DFT results

[r2SCAN] Rh in bcc Mo at the Σ = 3 symmetric tilt boundary, GB plane (112), rotation axis [11̄0], replacing the least crowded molybdenum atom, one solute atom for every 0.73 nm² (remark: this method missed its lab check): energy of the segregated solute minus that of the solute on a substitutional site in bulk Mo = -0.49 eV
[r2SCAN ΔSCF on r2SCAN+rVV10 geometries] distorted form of the adsorbate-free c-TaN(100) surface, C atom (bonded to 3 H and C; one of 4 alike) of intact adsorbed SiH2(NEt2)2, areal coverage of 0.65 per square nanometer (remark: not checked against measurements; the thin slab distorts; the surface is metastable, as it has a lower form; the slab is probably too thin, so it may be 0.4 eV off): initial-state part of the C 1s shift (relative to C bonded to 3 H and C in gaseous SiH2(NEt2)2, after adding the adsorbate-free surface's work function) = 0.97 eV
[PBE0-D3(BJ) on r2SCAN+rVV10 geometries] a-SiC:H with 42 at.% H (modeled as Si₄₀C₄₄H₆₀), reaction Si-C + HBr → Si-Br + H-C of one molecule with one Si-C bond, at a representative 1.92 Å Si–C bond, with the attacked Si coordinated by 4 C, and the leaving C by 2 H and 2 Si at 103°, 109° and 120° to that bond (remark: the glass is a bond-switching model): calculated HOMO–LUMO gap at Γ of the initial molecule-free cell = 4.47 eV, calculated supercell band gap at Γ with the unreacted molecule nearby = 4.46 eV, calculated Γ-point band gap of the product supercell = 4.09 eV
[r2SCAN] amorphous ternary oxide containing indium and zinc in a mole ratio of 2 to 1, O atom (bonded to 4 In; 3.50 Å from the defect) at interstitial H (charge +1; as a hydroxyl; nearest metals Zn at 2.5 Å, In at 2.6 Å, In at 2.6 Å, Zn at 2.7 Å and In at 2.8 Å) (remark: such values missed their lab check; a learned potential made the glass; the sign means little, as η is near 1): ¹⁷O quadrupole coupling C_Q (eQV_zz/h) = -1.56 MHz, quadrupole asymmetry parameter η = 0.90
[RPBE//rev-vdW-DF2] reaction AlH3(N(CH3)3)* → AlH2(N(CH3)3)* + H* on Al-terminated RuAl(100) precovered with 3.1 (Cp) per nm², surface cell area 1.61 nm²: transition-state energy relative to the gas-phase reactant = 1.35 eV
[LDA on r2SCAN+rVV10 geometries] a free-standing (0001) film of 7 cation layers cut from wurtzite (P63mc) AlN, 2×2 cell, with 3 × (OH⁻ added on the positive face and H⁺ added on the negative face), doped with 1 In for Al per 33 Å² cell, dopants in the outermost cation layer at the polarization's positive face (remark: not checked against measurements): solution energy (taking up wurtzite InN and giving off wurtzite AlN) = -0.449 eV per In
[HISS] regular Si-Si bond with added F near the interface of SiO₂ on relaxed Si₀.₅Ge₀.₅(001), 0.7 Å deep in Si₀.₅Ge₀.₅, measured from interface 2 (remark: one site in one model; the passivant doesn't stay bonded at the defect; not checked against measurements): E_bind(F) (isolated-atom reference, exothermic positive, EF = E_CBM of Si₀.₅Ge₀.₅) = 4.15 eV
[ωB97M-V//ωB97X-D3(BJ)] the gas-phase protolysis BCl3 + CH3C(O)OH → BCl2OC(CH3)(O) + HCl: κ_Eckart (highest TS, 100 °C) = 1, κ_Eckart (highest TS, 200 °C) = 1, κ_Eckart (highest TS, 300 °C) = 1, κ_Eckart (highest TS, 400 °C) = 1
[HSE06 ΔSCF on r2SCAN geometries] amorphous ternary oxide containing gallium and zinc in a mole ratio of 1 to 1, nearest metal to an H on metal at an O vacancy holding one H (charge +1) (remark: not checked against measurements; a learned potential made the glass; without the cell's charged background, about 0.2 eV higher per unit of positive charge): Ga 2p ⟨ΔEb⟩ over 14 Ga sites (zero at the mean Ga binding energy of the film without defects) = 0.25 eV, min. ΔBE(Ga 2p) (14 Ga sites, vs. mean Ga BE of the defect-free film) = -0.22 eV, highest Ga 2p core-level shift among 14 Ga sites, relative to the mean Ga 2p binding energy of the defect-free film = 0.58 eV
[harmonic transition-state theory on r2SCAN+rVV10//rev-vdW-DF2] reaction Ru(C2H5)Cp(CO)2* + H* → RuCp(CO)2* + C2H6* on Ru(10-15) precovered with 11.8 H per nm², surface cell area 1.69 nm² (remark: the same calculation in rev-vdW-DF2 missed its lab check on clean surfaces' barriers; may be too fast, as any rise to the separated fragments isn't counted): log10(kf/s⁻¹) at 200 °C, per site at unit coverages = -2.2, log10(kf/s⁻¹) at 300 °C, per site at unit coverages = 0.6, log10(kf/s⁻¹) at 400 °C, per site at unit coverages = 2.5
[PW6B95-D3(BJ)//ωB97X-D3(BJ)] the gas-phase ligand exchange GeCl4 + In(CH3)3 → GeCl3CH3 + In(CH3)2Cl (remark: not checked against measurements): ΔHr(T = 298 K) = -114.3 kJ mol⁻¹
[harmonic transition-state theory on RPBE//rev-vdW-DF2] dissociation of adsorbed Ir(CH₂CHCH₂) into adsorbed Ir(CH₂CHCH) and H on Ir(100): log10 of the forward rate constant in s⁻¹ at 200 °C = 10.5, log10 of the forward rate constant in s⁻¹ at 300 °C = 10.9, log10 of the forward rate constant in s⁻¹ at 400 °C = 11.3, base-10 logarithm of the per-site reverse rate constant in s⁻¹ at 300 °C and unit coverages = 7.9
[r2SCAN] amorphous InGaZnO₄ generated with a cooling rate of 3 K/ps, Ga atom (bonded to 4 O; 3.67 Å from the defect) at an O vacancy (charge +2; the missing O was bonded to 1 In, 1 Ga and 1 Zn; nearest metals In at 2.1 Å, Ga at 2.4 Å, Zn at 2.7 Å, Ga at 3.6 Å and Ga at 3.7 Å) (remark: not checked against measurements; a learned potential made the glass; includes a lasting rearrangement of the glass; without the cell's charged background, about 0.2 eV higher per unit of positive charge; with the core hole its sign may differ): Ga 1s binding energy shift in the initial-state approximation, relative to the Ga mean in the pristine film = 0.19 eV, initial-state Ga 1s core-level shift (CLS) from the same atom's binding energy in the pristine structure = 0.02 eV
[r2SCAN] Cu2O (Pn-3m), N on O's site next to a vacancy of O, charge -1, Cs but nearly C3v symmetry (remark: the structure may be metastable in r2SCAN): mean separation of the defect's nitrogen atom from 4 neighbouring copper atoms = 1.805 angstrom, net spin magnetic moment = 0 μB
[ωB97X-D3(BJ)] the reactant complex of the gas-phase ligand exchange MoBr4 + SiCl4 → MoBr3Cl + SiBrCl3, triplet: ΔS(298 K, 1 bar) relative to separated reactants = -128.9 J/(mol K), Hirshfeld charge of the first reactant fragment = -0.02 e, integrated spin density on the atoms of reactant 1 = 2.00
[r2SCAN on r2SCAN+rVV10 geometries] amorphous La₂Hf₂O₇ network, reaction Hf-O + H2 → Hf-H + H-O of one molecule with one Hf-O bond, at one 2.15 Å bond picked for a low transition state and for a low product, with the attacked Hf bonded to 6 O, and the leaving O to 2 Hf and 2 La at angles of 90°, 123° and 126° to the bond (remark: barely checked against measurements; a learned potential made the glass; other bonds change too; probably about 0.2 eV too low, to judge by coupled cluster on molecules; the search is unsure in glasses with a metal; the energy may include a settling of the glass): TS energy (relative to the isolated molecule and bare glass) = 0.66 eV
[B2GP-PLYP-D3(BJ)//ωB97X-D3(BJ)] the gas-phase ion-pair formation e⁻ + InCl2(NMe2) → InCl2⁻ + NMe2⁺ (rearranged) + e⁻ (remark: not checked against measurements): Eth (thermochemical, 0 K) = 4.79 eV
[ωB97X-D3(BJ)] gaseous Ti(OMe)4(OMe2)⁻, doublet, anion of: (dimethyl ether)tetramethoxotitanium: max. Hirshfeld spin population of one OCH3 group = 0.04, Hirshfeld spin population on the dimethyl ether ligand = 0.02
[HSE06] alpha-quartz silicon(IV) oxide (P3₂21), rhenium replacing silicon (Re_{Si}), charge 0, spin 1/2, about C2 symmetry, nucleus: O with 2 Si at 1.61 Å, 4.25 Å from the atom with the most spin, mean of 2 alike: ¹⁷O Fermi contact term = -0.61 MHz, ¹⁷O anisotropic HFCC A_aniso (A∥ = A_iso + 2A_aniso) = -0.22 MHz, ¹⁷O quadrupole coupling constant = -5.50 MHz, η = 0.20, Voronoi spin population of the atom = 0.001 electrons
[transition-state theory on rev-vdW-DF2//r2SCAN+rVV10] hydroxylated α-Al2O3(0001), with 15.3 bridging OH per nm², reaction O-Al(OMe)2* + H2O → O-Al(OH)(OMe)* + MeOH (co-reactant's ligand exchange; following O-H* + Al(OMe)3 → O-Al(OMe)2* + MeOH; the grafted Al is bonded to one O and two OH of the surface), 1.37 nm² cell (remark: r2SCAN+rVV10 missed its lab check on barriers; the products lie above the transition state): log10 of the barrier-crossing rate in s⁻¹ per vacant site from the gas phase at 300 °C and 1 Torr = 4.6, log10 of the barrier-crossing rate in s⁻¹ per vacant site from the gas phase at 400 °C and 1 Torr = 4.2, log10(kf/s⁻¹) at 100 °C starting from the adsorbed pre-reaction complex = 9.0, log10(kf/s⁻¹) at 200 °C starting from the adsorbed pre-reaction complex = 9.8, log10(kf/s⁻¹) at 300 °C starting from the adsorbed pre-reaction complex = 10.4, log10(kf/s⁻¹) at 400 °C starting from the adsorbed pre-reaction complex = 10.8
[ωB97M-V/SMD//B3LYP-D4] H₃O⁺-assisted cleavage of the Hf–O bond by HF in water for the Hf(OH)F₂-OHf(OH)₃ cluster model of HfO₂, reactants plus 3 explicit H2O, preformed etchant complex conc. 1 M, incoming group attaches to the metal first (remark: this method missed its lab check; includes the metal's uptake of water; the metal may hold too few waters; forms with a further bridge, which can be much lower, were left out): Gibbs free energy of the reactant complex relative to the separated reactants at 25 °C = -174.7 kJ mol⁻¹, ΔG(INT1) at 25 °C relative to separated reactants (scissile bond intact, incoming non-water ligand coordinated to the metal) = -208.6 kJ mol⁻¹, Gibbs free energy change from the isolated reactants to the second transition state (involving 2 H transfers) at 25 °C = -165.0 kJ mol⁻¹, G(INT2) − G(separated reactants) at 25 °C (bond intact, new non-aqua ligand on the metal) = -217.0 kJ mol⁻¹, ΔG‡ for Hf-O bond cleavage via TS3 measured from the separated reactants at 25 °C = -160.1 kJ mol⁻¹, Gibbs free energy of the product complex relative to the separated reactants at 25 °C = -198.0 kJ mol⁻¹
[RPBE ΔSCF on r2SCAN+rVV10 geometries] uncovered (111) face of palladium, Ru atom (bonded to 7 C, and to 3 Pd of the surface) of intact adsorbed Ru(EtCp)2, areal coverage of 0.95 per square nanometer (remark: not checked against measurements; partly dissociated, with a bond stretched by over 18%; less sure for a transition metal in a compound): core-level Ru 3d5/2 binding-energy shift (relative to Ru bonded to 10 C in gaseous Ru(EtCp)2, after adding the adsorbate-free surface's work function) = -0.50 eV
[RPBE ΔSCF on r2SCAN+rVV10 geometries] bare C54-TiSi2(001), N atom (bonded to H, C and Si, and to Si of the surface) of intact adsorbed SiH2(NHtBu)2, coverage 0.64 per nm² (remark: its lab check passed, but had no case like this; the thin slab distorts; the surface is metastable, as it has a lower form; at best metastable, as a reacted form is lower): N 1s BE (vs. EF, one-point calibration to experiment) = 399.12 eV
[HSE06 ΔSCF on r2SCAN+rVV10 geometries] Si(111), with one Cl on each top Si atom, Cl atom (bonded to Si of the surface) of reacted ClF3 (split into Cl (on Si), 2 × F (on Si) and Cl2FSi (with Cl2Si from the slab, with no bond to the surface)), coverage 0.87 per nm² (remark: not checked against measurements; other products may be lower): Cl 2p3/2 chemical shift referenced to the chlorine atom bonded to 3 F in the free ClF₃ molecule = -8.67 eV